Simulation summary

## Sc8GeAs5 (space group I-4, tetragonal), Sb(As) center (site 1 of 2), 1 out of 10
DFT (r2SCAN) results
a-axis length: 8.257 angstrom
cell length c: 8.153 angstrom
mean dopant–neighbour distance over the 8 closest atoms: 2.936 angstrom
relative change in mean atomic volume: 1.841 %

## Pt3Al2 (space group P63/mmc), (0001) surface, 13.0 Å film
DFT (PBEsol) results
N(E) within ~0.2 eV of EF: 0.349 states/eV per atom

## Pt8Ag (space group I4/mmm, tetragonal)
DFT (PBEsol) results
V/N: 15.3 Å³/atom

## Li5AlS4 (space group P21/m), Ge substituting for Al, 1 in 4
WC results
net spin magnetization integrated over the cell: 1 μB
largest local magnetic moment (spin contribution): 0.195 μB

## TiTa (100) surface (space group Cmmm, orthorhombic), 9.3 Å thick film
DFT (r2SCAN) results
remark: doubtful: the cells may differ in a second way, such as a distortion that only some of them made, so their differences needn't come from the stated change
γ_surf: 2.21 J/m^2

## BaMgInGa3 (space group P3m1)
DFT (PBEsol) results
N(E) within ~0.4 eV of EF: 0.485 states/eV per atom
ΔE_mix vs. P6/mmm BaMgGa4 and P6/mmm BaMgIn4: 17.08 meV/atom

## Ta3B2 (space group P4/mbm, tetragonal), Te(B) center, 1 out of 12
DFT-LDA results
N(E) within ~0.4 eV of EF: 0.274 states/eV per atom

## Co2Ni2InSnSb2 (space group Pmm2, orthorhombic)
AM05 results
N(E) within ~0.4 eV of EF: 0.775 states/eV per atom